Compound, Space group, Case, Functional, Remark, Result
N4Si3, -, "Si recoil, β-Si3N4 structure, bonded to 4 N, 182-atom cell at 0 K, kicked along [0.18 -0.36 0.18 -1], 49° from pointing at a bonded neighbour, on a line that passes 0.8 Å from the Si atom 4.1 Å ahead, one trajectory after a recoil of 67.5 eV", RPBE on r2SCAN geometries, not checked against measurements, maximum potential energy along the trajectory relative to the perfect crystal 46.22 eV
MgO, Fm-3m, "Mg recoil, bonded to 6 O, 184-atom cell at 0 K, kicked along [0.39 -0.47 -1], 32° from pointing at a bonded neighbour, on a line that passes 1.1 Å from the O atom 1.8 Å ahead, one trajectory after a recoil of 61.6 eV", RPBE on r2SCAN geometries, not checked against measurements, maximum potential energy along the trajectory relative to the perfect crystal 44.63 eV
GeSi, F-43m, "Si recoil, bonded to 4 Ge, 144-atom cell at 0 K, kicked about 3° off [-1-1-1], 68° from pointing at a bonded neighbour, on a line that passes 2.1 Å from the Ge atom 4.1 Å ahead, one trajectory after a recoil of 9.95 eV", r2SCAN molecular dynamics, -, potential energy relative to the perfect crystal at 415.33 fs 7.93 eV